Calculated properties

optB88-vdW gives a neutral Si-site vacancy (next to 3 C) in Si$_{4}$C$_{3}$Ge [Pmn2$_{1}$, no. 31] (32-atom cell, μ$_{i}$ = μ$_{i}$(pure element)) (remark: doubtful: it includes the strain energy of another functional's geometry) a formation energy of 0.41 eV.

r2SCAN meta-GGA gives neutral Zn on the Te site (site 3 of 4) in Cd$_{5}$Zn$_{2}$Se$_{3}$Te$_{4}$ [P1, no. 1] (28-atom cell, μ$_{i}$ = μ$_{i}$(pure element)) a formation energy of 3.41 eV.

r2SCAN meta-GGA gives a neutral F-site vacancy (2-fold site) in CsPb$_{2}$F$_{5}$ [I4/mmm, no. 139] (32-atom cell, μ$_{i}$ = μ$_{i}$(pure element)) a formation energy of 5.27 eV.

rev-vdW-DF2 gives a neutral Pt vacancy (site 1 of 4) in MgPt9Al2 [P4/mmm] (48-atom cell, from the pure elements) (remark: doubtful: it includes the strain energy of another functional's geometry) a formation energy of 1.88 eV.